[PBEsol] MgCdZn3Te5 [Cm], (010) surface, 4.4 Å film: surface formation energy = 0.27 J m-2
[optB88-vdW] Ba4PI5 [C2/m], (100) surface, 10.1 Å film (remark: doubtful: it includes the strain energy of another functional's geometry): surface formation energy = 0.17 J m-2